{"compound": "α-ScO(OH)", "space_group": "Pnma", "method": "r2SCAN", "Fröhlich coupling α of the holes": 3.90, "binding of the holes' large polaron [meV]": 348.2, "mass of the holes' large polaron [mₑ]": 6.398, "electronic permittivity behind the polarons": 3.65, "static permittivity behind the polarons": 11.8, "mean energy of the longitudinal polar phonons [meV]": 84}